Calculated properties

gas-phase abstraction Pt(CH3)2(cod) + O → Pt(CH2)(CH3)(cod) + OH, cod: 1,5-cyclooctadiene | PBE0-D3(BJ)//ωB97X-D3(BJ) (remark: the same calculation in ωB97M-V missed its lab check on activation energies) | TS enthalpy relative to isolated reactants (triplet surface, T = 298 K): -19.2 kJ/mol
the gas-phase protolysis TaI5 + CH3SH → Ta(CH3S)I4 + HI | r²SCAN-D4//ωB97X-D3(BJ) (remark: the same calculation in ωB97M-V missed its lab check on activation energies) | enthalpy barrier at 298 K with respect to the free reactants on the singlet potential energy surface: 11.6 kJ/mol
TaBr₃F₂ + HF → TaBr₂F₃ + HBr (gas-phase protonolysis) | CCSD(T)//ωB97X-D3(BJ) (remark: the same calculation in ωB97M-V missed its lab check on activation energies; its basis overbinds saddles with such heavy atoms, so the barrier is probably too low) | enthalpy barrier at 298 K with respect to the free reactants on the singlet potential energy surface: -6.6 kJ/mol
the gas-phase protolysis GaF3 + CH3C(O)OH → Ga(CH3C(O)O)F2 + HF | PBE0-D3(BJ)//ωB97X-D3(BJ) (remark: the same calculation in ωB97M-V missed its lab check on activation energies; the saddle lies below the separated products) | enthalpy barrier at 298 K with respect to the free reactants on the singlet potential energy surface: -68.9 kJ/mol
the gas-phase ligand exchange Pt(CH3)3Cp + SiH3N(CH3)2 → Pt(N(CH3)2)(CH3)2Cp + SiH3CH3 | PW6B95-D3(BJ)//ωB97X-D3(BJ) (remark: not checked against measurements) | enthalpy barrier at 298 K with respect to the free reactants on the singlet potential energy surface: 176.5 kJ/mol
the gas-phase oxidative addition Ru(CH3)Cp(CO) + CH3OH → RuH(CH3O)(CH3)Cp(CO) | PBE0-D3(BJ)//ωB97X-D3(BJ) (remark: the same calculation in ωB97M-V missed its lab check on activation energies) | enthalpy barrier at 298 K with respect to the free reactants on the singlet potential energy surface: 27.1 kJ/mol
gas-phase protolysis NbCp(CO)4 + HCl → NbCl(CO)4 + CpH | PW6B95-D3(BJ)//ωB97X-D3(BJ) (remark: the same calculation in ωB97M-V missed its lab check on activation energies; a lower saddle may exist) | enthalpy barrier at 298 K with respect to the free reactants on the singlet potential energy surface: 141.6 kJ/mol
the gas-phase insertion BBr3 + SiF2 → BBr2SiBrF2 | PBE0-D3(BJ)//ωB97X-D3(BJ) (remark: the same calculation in ωB97M-V missed its lab check on activation energies) | enthalpy barrier at 298 K with respect to the free reactants on the singlet potential energy surface: -5.0 kJ/mol
WO(OH)₃F + H₂O → WO(OH)₄ + HF (gas-phase protonolysis) | PW6B95-D3(BJ)//ωB97X-D3(BJ) (remark: the same calculation in ωB97M-V missed its lab check on activation energies; the saddle lies below the separated products) | enthalpy barrier at 298 K with respect to the free reactants on the singlet potential energy surface: 12.4 kJ/mol
oxygen atom transfer between RuH₂(PF₃)₃ and N₂O to give RuH₂(O)(PF₃)₃ and N₂ in the gas phase | PW6B95-D3(BJ)//ωB97X-D3(BJ) (remark: the same calculation in ωB97M-V missed its lab check on activation energies; a far lower saddle may exist) | enthalpy barrier at 298 K with respect to the free reactants on the singlet potential energy surface: 133.7 kJ/mol
gas-phase ligand exchange between Nb(N(CH₃)₂)5 and Si₂H₆ yielding NbH(N(CH₃)₂)4 and CH₃N(CH₃)SiH₂SiH₃ | ωB97M-V//ωB97X-D3(BJ) (remark: not checked against measurements) | enthalpy barrier at 298 K with respect to the free reactants on the singlet potential energy surface: 43.3 kJ/mol
Ta(OH)Cl₄ + H₂O → Ta(OH)₂Cl₃ + HCl (gas-phase protonolysis) | PW6B95-D3(BJ)//ωB97X-D3(BJ) (remark: the same calculation in ωB97M-V missed its lab check on activation energies) | enthalpy barrier at 298 K with respect to the free reactants on the singlet potential energy surface: 3.8 kJ/mol
gas-phase abstraction Ir(EtCp)(CO)2 + O → Ir(cyclo[C(CH2CH2)CHCHCHCH])(CO)2 + OH | PBE0-D3(BJ)//ωB97X-D3(BJ) (remark: the same calculation in ωB97M-V missed its lab check on activation energies; the saddle lies below the separated products) | TS enthalpy relative to isolated reactants (triplet surface, T = 298 K): -31.3 kJ/mol
gas-phase protonolysis of (EtCp)Rh(CO)2 by PH₃, giving Rh(PH₂)(CO)₂ and EtCpH, EtCpH: 1-ethylcyclopentadiene | PBE0-D3(BJ)//ωB97X-D3(BJ) (remark: the same calculation in ωB97M-V missed its lab check on activation energies; the saddle lies below the separated products) | enthalpy barrier at 298 K with respect to the free reactants on the singlet potential energy surface: 64.6 kJ/mol
InF₃ + CH₃SH → In(CH₃S)F₂ + HF (gas-phase protonolysis) | r²SCAN-D4//ωB97X-D3(BJ) (remark: the same calculation in ωB97M-V missed its lab check on activation energies; the saddle lies below the separated products) | enthalpy barrier at 298 K with respect to the free reactants on the singlet potential energy surface: -84.0 kJ/mol
Ta(CH₃)₃Cl₂ + GeH₃ → Ta(CH₃)₃Cl + GeH₃Cl (abstraction, gas phase) | ωB97M-V//ωB97X-D3(BJ) (remark: this method missed its lab check on activation energies; a structure keeps a stray imaginary mode; strong spin-orbit coupling is left out) | enthalpy of the doublet transition state relative to the separated reactants at 298 K: 16.2 kJ/mol